[r2SCAN+rVV10] bare Ru(0001), inhibitor layer of butylsilane (bound by SiH3(nBu) → SiC4H10* + H2), 1.57 nm² cell, 0.6 molecules per nm² (remark: some protons have moved): electron work function = 4.63 eV
[r2SCAN+rVV10] S/Mo(100) with 1.3 S atoms nm⁻² adsorbed on the originally clean surface, in-plane supercell area: 0.79 nm2 (remark: a rebuilt layer, which a real surface needn't reach; r2SCAN+rVV10's magnetism here may be an artefact; this method missed its lab check on level shifts): WF = 4.03 eV, ΔΦ relative to the unmodified surface = -0.12 eV